Simulation summary

We ran HSE06-D3(BJ)//r²SCAN+rVV10 on the etch step (*O)3Si(OH) + H2O(g) + NH3(g) → (*O)2Si(OH)2 + *OH + NH3(g) (H2O breaking the Si-O back bond, with NH3 as the proton's relay) on amorphous SiO2 surface with a coverage of 4.1 OH/nm² (reacting Si initially has O nearest neighbors at 1.59, 1.62, 1.64 and 1.65 Å and loses its bond to the one at 1.62 Å, 1.45 nm² cell) (remark: not checked against measurements; a better way to the gas may need less; one patch of a glass that a learned potential made; one site of one small amorphous model; the surface is metastable, as it has a lower form) and found that its desorption energy E_des of the volatile product is 0.81 eV. When gaseous Mo(NtBu)(NMe2)⁻ (triplet, anion of: (tert-butylimido)(dimethylamido)molybdenum) is calculated with ωB97X-D3(BJ), the vibrational zero-point energy is 5.629 eV. When the Σ57 (445)[1-10] symmetric tilt grain boundary in CsCl-type RuAl is calculated with r2SCAN, the r_max of interstitial sites (site centre to nearest nucleus) is 2.12 Å. When the Si(NHSiH3)3-NH2 + 2 HF reaction in water (Si–N cleavage, silicon nitride cluster model) (extra explicit H2O: 3, etchant: 1 mol/L, preassociated, mechanism: associative) is calculated with LC-ωPBE-D3(BJ)/SMD//B3LYP-D4 (remark: this method missed its lab check), the free energy of the pre-reaction complex with respect to the isolated reactants at 25 °C is -13.8 kJ mol⁻¹, the Gibbs energy of activation Δ‡G for TS1 measured from the isolated reactants (formation of the Si-F bond, 25 °C) is 18.5 kJ mol⁻¹, the Gibbs energy of the addition intermediate at 25 °C measured from the isolated reactants is -32.3 kJ mol⁻¹, the ΔG‡(TS2) with respect to the separated reactants for Si–N bond scission at 25 °C is -10.4 kJ mol⁻¹ and the ΔGPC relative to isolated reactants (T = 25 °C) is -84.3 kJ mol⁻¹. We ran r2SCAN on the Σ9 (771)/(-5-57)[1-10] asymmetric tilt grain boundary in fcc Au (remark: a lower structure may exist; may depend on the cell's size) and found that its d_min(Au-Au) is 2.78 Å. We ran harmonic transition-state theory on rev-vdW-DF2 on the elementary step CCCHCO* + * → CCHCC* + O* on Cu(111) (remark: this method missed its lab check on barriers) and found that its log₁₀ of the forward rate constant kf (s⁻¹) at 200 °C is -7.5, its log₁₀ of the forward rate constant kf (s⁻¹) at 300 °C is -4.0, its log₁₀ of the forward rate constant kf (s⁻¹) at 400 °C is -1.6 and its log10 of the backward rate constant in site⁻¹ s⁻¹ at 300 °C and unit coverages is 5.7. We ran r²SCAN+rVV10 on a free-standing (011) film of 8 cation layers cut from polar orthorhombic (Pca21) ZrO2 (polar axis c, with 1 H2O taken up on each face and 1 × (H⁺ taken off on the positive face and H⁺ added on the negative face) per 38 Å² cell) (remark: not checked against measurements) and found that its polar displacement in the middle of the film as a fraction of the bulk value, along the bulk displacement direction is 107 %, its absolute in-plane polar displacement of the cations with respect to the anions at mid-film is 0.218 Å and its polar cation shift u⊥ w.r.t. anions (film center, toward the + face) is 0.220 Å. We ran rev-vdW-DF2//r²SCAN+rVV10 on the reaction Hf* + 4 F* + SiH4(g) → Hf vacancy + HfHF3(g) + SiH3F(g) at a top Hf atom (originally bonded to 5 F and 1 O) on a-HfO2 with 6.7 F/nm² (periodic surface cell, 1.19 nm² in area) (remark: r2SCAN+rVV10 missed its lab check on which materials etch; one patch of a glass that a learned potential made; the surface is metastable, as it has a lower form) and found that its total reaction energy per atom removed is 4.39 eV. We ran ωB97M-V//ωB97X-D3(BJ) on the gas-phase dissociative ionization e⁻ + SeCl(NEtMe) → SeCl + NEtMe⁺ (rearranged) + 2 e⁻ (remark: not checked against measurements) and found that its minimum energy thermochemically required for the reaction at 0 K is 7.46 eV. When cyclo[CH(SiCl2)CHCHCHCH](ads) → cyclo[CH(SiCl)CHCHCHCH](ads) + Cl(ads) over Si-terminated TaSi2 (10-12) is calculated with optB88-vdW//rev-vdW-DF2 (remark: the same calculation in rev-vdW-DF2 missed its lab check), the ETS − EIS, with the adsorbed reactant as initial state is 0.34 eV. We ran r²SCAN+rVV10 on an inhibitor layer of butylphosphonic acid (bound by BuPO3H2 + OH* → PC4H10O3* + H2O) on Cu2O(100) with 5.6 bridging OH/nm² (model of native copper oxide) (1.43 nm² of surface per supercell) (remark: this method missed its lab check on layers' densities and losses) and found that its ΔE per molecule added, θ = 4.2 → 4.9 nm⁻² is -0.33 eV and its ΔE per molecule added, θ = 4.9 → 5.6 nm⁻² is -1.27 eV. We ran transition-state theory on r²SCAN+rVV10 on the reaction Hf(NMe2)4 → Hf(NMe2)3* + NMe2* (Hf(NMe2)4 = tetrakis(dimethylamido)hafnium) at a full inhibitor layer of 3-hexyne (bound by hexyne → C6H9* + ½ H2; 3.4 per nm²) on W (110), bare (1.48 nm² supercell, gas pressure 10 Pa) (remark: not checked against measurements; from a constrained structure, not a true saddle; the final products' energy is unknown; with estimated vibrations) and found that its log₁₀ of the net reaction rate per surface site (s⁻¹) at 150 °C, side reactions ignored is -41.2, its log₁₀ of the net reaction rate per surface site (s⁻¹) at 250 °C, side reactions ignored is -34.7 and its log₁₀ of the net reaction rate per surface site (s⁻¹) at 350 °C, side reactions ignored is -30.2.